formula & space group & system & method & remark & result \\
\hline
TaW3SSe7 & Cm, no. 8 & - & hybrid DFT (HSE06) & doubtful: the cell's symmetry or starting geometry may have kept it from a lower structure & density of states within about 0.4 eV of the Fermi energy 0.189 states/eV per atom \\
Ta3V8Au intermetallic & P3m1, no. 156 & - & HSE12s & - & density of states within about 0.4 eV of the Fermi energy 0.703 states/eV per atom \\
Co2AlGe (cobalt aluminum germanide) & Fm-3m, no. 225 & substitutional Si on the Al site, on 1 of 8 sublattice sites & DFT (r2SCAN) & - & density of states within about 0.4 eV of the Fermi energy 0.278 states/eV per atom; DOS spin polarization near E_F 37.09 %; M_tot per cell 11.57 μB; largest on-site spin moment 0.860 μB \\
La2RuN3 (lanthanum ruthenium nitride) & Immm, no. 71 & - & DFT (PBEsol) & - & density of states within about 0.4 eV of the Fermi energy 0.664 states/eV per atom \\
MAX-phase Mo2GaC & - & substitutional Co on the Mo site, on 1 of 16 sublattice sites & optB88-vdW & - & density of states within about 0.4 eV of the Fermi energy 0.602 states/eV per atom \\
TaNbVN3 & P3m1 & - & DFT (PBEsol) & - & density of states within about 0.4 eV of the Fermi energy 0.180 states/eV per atom; isotropic shear modulus μ (Hill approximation) 241.0 GPa; VRH Young's modulus 586.6 GPa; second-order elastic constant C11 624.9 GPa; second-order elastic constant C12 208.8 GPa; second-order elastic constant C13 152.0 GPa \\
CoAg3Cu4 intermetallic & R3m, no. 160 & substitutional Zn on the Cu site (next to 6 Ag and 6 Cu), dopant: Zn, 25% & DFT (PBEsol) & - & density of states within about 0.4 eV of the Fermi energy 0.509 states/eV per atom; DOS spin polarization near E_F -42.37 %; M_tot per cell 1.606 μB; largest on-site spin moment 1.670 μB \\
La4CoCl5 (lanthanum cobalt chloride) & C2/m, no. 12 & - & DFT (PBEsol) & - & density of states within about 0.4 eV of the Fermi energy 0.599 states/eV per atom \\